Calculated properties

At the ωB97M-V//ωB97X-D3(BJ) level, the ligand-exchange pathway from Co(CH2CHCH2)(CO)3 + Al(CH3)3 to Co(CH3)(CO)3 + Al(CH2CHCH2)(CH3)2 in the gas phase (remark: not checked against measurements) shows an enthalpy change from reactants to products at 298 K of 103.6 kJ/mol, a free enthalpy of reaction ΔrG at 100 °C and 1 bar of 93.4 kJ/mol, a free enthalpy of reaction ΔrG at 200 °C and 1 bar of 90.0 kJ/mol, a free enthalpy of reaction ΔrG at 300 °C and 1 bar of 86.4 kJ/mol and a free enthalpy of reaction ΔrG at 400 °C and 1 bar of 82.7 kJ/mol. At the optB88-vdW//rev-vdW-DF2 level, H2 adsorbed on the (211) face of rhodium after preadsorption of 2.2 C5H4CH3 groups per nm² (surface cell area 1.78 nm²) (remark: the same calculation in rev-vdW-DF2 missed its lab check on clean surfaces; an adsorbed state may be short-lived; it may split as it lands) shows an E_ads (negative if bound) of -0.35 eV.